Calculated properties

Compound & Symmetry & System & Theory & Remark & Result \\
\hline
hydroxylated α-cristobalite SiO2(101) (single silanols, 4.9 OH/nm²) & - & band of the Si-O stretch of OH bonded to Si (mixed with the bend of OH bonded to Si; motion of the slab's own bonds; 5 modes per cell) at the reacting site after the step Hf-O-H* + AlMe3 → Hf-O-AlMe2* + CH4 (earlier: HfCl4 binds at O-H and loses Cl as HCl, then H2O replaces the grafted group's Cl with OH, releasing HCl (three times)), 1.6 nm² cell & PBEsol & not checked against measurements; the product may have lower forms; rough, from few k-points & IR band intensity per simulation cell (sum over both field directions parallel to the surface) 460 km/mol \\
CoCp2 adsorbed on amorphous HfO2 with 6.7 F per nm² & - & coverage 0.84 per nm², intact & r2SCAN+rVV10 & not checked against measurements; one small patch, and a learned potential made the glass; the surface is metastable, as it has a lower form & adsorption energy E_ads (negative = exothermic) -1.20 eV \\
a-SiC:H (42 at.% H, Si40C44H60) & - & reaction Si-H + HBr → Si-Br + H2 of one molecule with one Si-H bond, at one 1.49 Å bond picked for a low product, with the attacked Si bonded to 1 H and 3 C, and the leaving H to 1 Si, in the product & r2SCAN+rVV10 & the glass is a bond-switching model & Si–Br distance (attacked atom to the molecule's Br) 2.28 Å \\
aqueous ionization of [Sn(NO3)(H2O)3]⁺ to [Sn(NO3)(OH)(H2O)] and H⁺ accompanied by H2O loss & - & ligand, in any protonation state: nitrate & LC-ωPBE-D3(BJ)/SMD//B3LYP-D4 with no outer waters and a literature proton hydration energy & the same calculation in ωB97M-V/SMD missed its lab check; the method's mean absolute error on like measurements is 4.1 log units & negative base-10 logarithm of the acid dissociation constant at 25 °C 0.3 \\
amorphous InGaO_x (In/Ga = 1/5) & - & In atom (bonded to 6 O; 3.70 Å from the defect) at an O vacancy with one H 3.2 Å away (charge -1; as H on metal; the missing O was bonded to 3 Ga; the metals nearest to the vacant site are Ga at 1.6 Å, In at 1.8 Å, Ga at 2.1 Å, Ga at 3.1 Å and Ga at 3.4 Å) & LAK on r2SCAN geometries & such values missed their lab check, which had only other elements; a learned potential made the glass; metals trap two of the electrons, and in HSE06 such forms are almost never as stable as charge +1; the sign means little, as η is near 1 & ¹¹⁵In NMR quadrupolar coupling parameter C_Q 219 MHz \\
initially bare NbN(100), after replacing 7.7 N per nm² by 3 F each & - & 0.78 nm² cell & r2SCAN+rVV10 & a rebuilt layer, which a real surface needn't reach; r2SCAN+rVV10's magnetism here may be an artefact; the slab may be too thin & mean q_Bader(Nb) before modification, lifted surface Nb bonded to 2 added F atoms 1.60 e; ⟨q_Bader⟩ after modification, lifted surface Nb bonded to 2 added F 1.54 e; average length of the intact Nb–N back bonds before surface modification (lifted surface Nb bonded to 2 added F) 2.248 Å; average post-modification Nb–N bond distance over the unbroken backbonds of lifted surface Nb coordinated to 2 added F 2.175 Å \\
Al(N(CH3)2)3 adsorbed on Al/Cu-terminated η2-CuAl(001) (axes b < c < a) & - & - & rev-vdW-DF2 & this method missed its lab check & E_ads (negative if bound) -3.02 eV; formation energy w.r.t. Al(s) + CH4(g) + NH3(g) + H2(g) 1.95 eV \\
diamond cubic Si & Fd-3m & Pt on Si's site next to Sb on Si's site, net spin 0 μB at charge +1 and 1 μB at charge 0 & HISS + one-dimensional multiphonon theory with HSE06 coupling & from an extrapolated curve; other routes probably dominate; such values missed their lab check badly, and real capture can be far faster & direct multiphonon-emission cross section for conduction-band electron capture at 300 K, q = +1 3.4e-22 cm²; σ_p (direct multiphonon, 300 K, q = 0) 1.9e-19 cm² \\
amorphous InZnO_x (In/Zn = 1/5) & - & O atom (neighbours Zn at 1.91 Å (which has 2 O), Zn at 2.00 Å (4 O), Zn at 2.09 Å (4 O), In at 2.24 Å (6 O); 2.84 Å from the defect) at an O vacancy (charge 0; the missing O was bonded to 1 In and 3 Zn; nearest metals Zn at 1.3 Å, Zn at 1.5 Å, Zn at 2.1 Å, In at 2.6 Å and In at 3.4 Å) & HSE06 ΔSCF on r2SCAN geometries & not checked against measurements; a learned potential made the glass; includes a lasting rearrangement of the glass & O 1s core-level binding energy shift relative to the O average in the defect-free film 0.18 eV \\
HfSiO4 & I4_1/amd & Al replacing Si paired with Si on the Hf site, charge -2, C1 symmetry, local vibrational mode: the 2nd highest of 2, mainly a stretch of O-Al, in a phonon gap & r2SCAN & - & fraction of the mode's kinetic energy on one O atom 1.73 Å from the defect Al atom 0.53; fraction of the mode's kinetic energy localized on the defect's Al atom 0.14; fraction of the mode's kinetic energy on one O atom 1.75 Å from the defect Al atom 0.07; fraction of the mode's kinetic energy on one O atom 1.72 Å from the defect Al atom 0.04 \\
hydroxylated β-Ga2O3(010), with 5.8 terminal OH and 5.8 bridging OH per nm² & - & O atom (in HO2; bonded to O, and to Ga of the surface; accepting an H bond from O) of the adsorbed product of the step OH* + H2O2 → OOH* + H2O, coverage 0.73 per nm² & HSE06 ΔSCF on r2SCAN+rVV10 geometries & its lab check passed, but had no case like this; the product may have lower forms; less sure, as electrons probably drifted into a level that the hole pulls down & O 1s BE (vs. E_vac of the adsorbate-free surface, one-point calibration to experiment) 537.45 eV; O 1s binding energy shift relative to the substrate peak 1.69 eV \\
a-InGaZnO4 at a low density of 5.53 g/cm³ & - & O atom (neighbours Ga at 1.83 Å (which has 4 O), Zn at 1.98 Å (4 O), Zn at 1.99 Å (4 O), In at 2.35 Å (6 O); 3.59 Å from the defect) at an O vacancy holding one H (charge 0; as H on metal; the missing O was bonded to 1 Ga and 2 Zn; nearest metals Zn at 1.6 Å, Zn at 1.8 Å, Ga at 2.2 Å, Zn at 3.3 Å and Ga at 3.3 Å) & LAK on r2SCAN geometries & not checked against measurements; a learned potential made the glass; this form is never the stable one in HSE06 & ¹⁷O isotropic hyperfine coupling constant -48.1 MHz; principal value of A(¹⁷O) with the smallest magnitude -40.1 MHz; intermediate-magnitude principal value of the ¹⁷O hyperfine tensor -40.6 MHz; oxygen-17 principal hyperfine parameter A of largest magnitude -63.6 MHz \\
HfO2-on-SiO2 dielectric stack on the (001) surface of silicon & - & Si atom (bonded to 1 O at 1.62 Å and 3 Si at 2.32 to 2.35 Å; bonded to the added O; 4.7 Å into the Si from the Si/SiO2 interface at the channel's upper face) at interstitial O (charge 0; 3.5 Å into the Si from the Si/SiO2 interface at the channel's upper face) in a stack & r2SCAN ΔSCF on HSE06 geometries & atoms' shifts narrowly missed their lab check; one small model of the interface; the frozen core made Si's shifts 12% too large in test molecules & Si 2p core-level shift (CLS) referenced to the same atom in the defect-free cell 0.55 eV \\
Si3H8 on IrSi(011) (axes b < a < c), Si termination, precovered with 7.6 Cl per nm² & - & 1.57 nm² cell & optB88-vdW//rev-vdW-DF2 & the same calculation in rev-vdW-DF2 missed its lab check on clean surfaces & E_ads (negative if bound) -0.52 eV \\
amorphous In-Ga-Zn oxide (In:Ga:Zn = 1:3:6) & - & In atom (bonded to 5 O; 3.65 Å from the defect) at an O vacancy with one H 2.9 Å away (charge -1; as H on metal; the missing O was bonded to 1 Ga and 2 Zn; the metals nearest to the vacant site are Ga at 1.5 Å, Zn at 1.7 Å, Zn at 1.8 Å, Zn at 2.7 Å and Ga at 3.3 Å) & r2SCAN & such values missed their lab check, which had only other elements; a learned potential made the glass; metals trap two of the electrons, and in HSE06 such forms are almost never as stable as charge +1; the sign means little, as η is near 1 & ¹¹⁵In NMR quadrupolar coupling parameter C_Q -130 MHz; quadrupolar asymmetry parameter η_Q 0.97 \\
ZrSi2 & Cmcm & Y replacing Si, the lowest of the inequivalent sites & optB86b-vdW on r2SCAN geometries & not checked against measurements & heat of solution of yttrium (references: bulk Y and bulk Si) 1.85 eV \\
beta-Si3N4 (0001) surface, 6.0 NH2/nm² + 6.0 NH/nm² & - & reaction N-Zr(NEtMe)3* + NH3 → N-Zr(NH2)(NEtMe)2* + HNEtMe (co-reactant's ligand exchange; following N-H* + Zr(NEtMe)4 → N-Zr(NEtMe)3* + HNEtMe; the grafted Zr is bonded to one NH and one NH2 of the surface), 1.50 nm² cell & transition-state theory on ωB97M-V//r2SCAN+rVV10 with a CCSD(T) cluster correction & r2SCAN+rVV10 missed its lab check on barriers & common logarithm of the rate constant in s⁻¹ for the adsorbed reactant to cross the barrier at 300 °C 4.9; common logarithm of the rate constant in s⁻¹ for the adsorbed reactant to cross the barrier at 400 °C 6.1 \\
pristine Pd(111) & - & surface Pd atom (bonded to 9 Pd, and to In of the adsorbate; level with the adsorbate-free surface's top heavy atom; one of 3 alike) beside reacted InMe3 (split into CH3In (on Pd) and 2 × CH3 (on Pd)), coverage 0.95 per nm² & r2SCAN ΔSCF on r2SCAN+rVV10 geometries & its lab check passed, but had no case like this; other products may be lower & E_B(Pd 3d5/2) (E_F = 0, calibrated to one experimental line) 335.29 eV; Pd 3d5/2 binding energy shift relative to the substrate peak 0.21 eV; Pd 3d5/2 CLS in the initial-state approximation, relative to the substrate peak -0.16 eV; Pd 3d5/2 XPS shift due to final-state effects, measured from the substrate's own peak 0.37 eV \\
amorphous InGaZnO_x (In/Ga/Zn molar ratio 2/1/1) & - & In atom (neighbours O at 2.14, 2.16, 2.16, 2.18 and 2.20 Å; H at 1.92 Å; nearest metal Zn at 2.86 Å; 1.92 Å from the defect) at an O vacancy holding one H (charge +1; as H on metal; the missing O was bonded to 3 In and 1 Zn; nearest metals In at 2.0 Å, Zn at 2.0 Å, In at 2.3 Å, In at 2.4 Å and Ga at 3.2 Å) & HSE06 on r2SCAN geometries & such values missed their lab check, which had only other elements; a learned potential made the glass; the sign means little, as η is near 1 & ¹¹⁵In NMR quadrupolar coupling parameter C_Q 117 MHz; quadrupolar asymmetry parameter η_Q 0.97 \\
AlH(CH3)2* → AlH(CH3)* + CH3* step on Al-terminated Al3Ta(110) already holding 8.6 CH3* per nm² & - & 1.4 nm² cell & harmonic transition-state theory on RPBE//rev-vdW-DF2 & the layer has a lower arrangement that the search missed; the surface itself rearranges; the layer rearranges into a higher form than its reference, and a lower one may exist; any barrier to entering the layer is left out; only an estimate, as no saddle converged; may be too fast, as any rise to the separated fragments isn't counted; a reactant or product has no intact minimum & log10 of the reactive sticking probability at 300 °C, assuming no blocking by the layer -23.4 \\
Ni adatom on free-standing penta-PdS2 monolayer & - & - & r2SCAN+rVV10 & the carrier is lower when delocalised; such values missed their lab check & trap level E_t − E_v (+/0) -0.73 eV; trap depth E_c − E_t (+/0) 2.16 eV; Fermi-level position of the +1/0 charge-state transition, with the vacuum level as zero -6.48 eV \\
[Sc(C6H4O2)(H2O)4]+ in water & - & octahedral, singlet, ligand bound by 2 phenolic O; ligand, in any protonation state: catecholate & ωB97M-V/SMD//B3LYP-D4 with no outer waters & - & Sc partial atomic charge (IAO) 1.46 e; IAO charge on the benzene-1,2-diolate ligand -1.21 e; mean net charge per inner-sphere water molecule in the intrinsic atomic orbital basis 0.19 e; maximum hydrogen IAO charge 0.444 e \\
interstitial hydrogen near the interface between Si2N2O and Si(001) & - & 1.3 Å into the Si from interface 2, bonded to 2 Si at charge +1, bonded to 1 Si at charge -1 & HISS & one site in one model; the same calculation in HSE06 missed its lab check & effective U for charge state 0 -0.04 eV \\
clean tetragonal W2N(001) with the β-Mo2N structure & - & ordered monolayer of the carboxylic acid C5H10O2 (R-COOH → RCOO* + ½ H2, R = butyl), 3.64 molecules per nm², 2 per cell & r2SCAN+rVV10 on rev-vdW-DF2 geometries & this kind of calculation missed its lab check; such changes were mostly too negative & Φ_coated − Φ_uncoated -1.43 eV \\